TiGeSi in C2/c, +2% axial strain along [001] at fixed cross-section by GGA-PBE → mean distance to the nearest neighbour 2.625 Å, shortest distance from Ti to its first shell of neighbours 2.628 Å, longest distance from Ti to its first shell of neighbours 2.866 Å
Cu2Ga2S3Se in C2, in the Cu2In2S3Se lattice by GGA-PBEsol → mean distance to the nearest neighbour 2.387 Å, mean distance from the Ga site to its 4 nearest neighbours 2.424 Å